Simulation summary

[HSE06] Ta3Al2 (#127): calculated energy gap = 0.00 eV
[GGA-PBEsol] Al3GaGeSb2Te (#8): E_f = -0.13 eV per atom